DFT results

(0001) face of wurtzite-structure ZnO after hydroxylation, carrying 5.6 OH bridges per nm², surface Zn atom (bonded to 4 O, and to O of the adsorbate; 1.1 Å below the adsorbate-free surface's top heavy atom; one of 4 alike) beside reacted HCOOH (split into OH (on Zn) and CHO (on O and Zn)), adsorbed at an areal density of 0.92/nm² / r2SCAN+rVV10 (remark: the slab has an unscreened polarization field; other products may be lower) / length of the shortest zinc–oxygen bond 2.00 Å / maximum Zn–O bond length 2.25 Å / Zn–O(ads) bond length 2.11 Å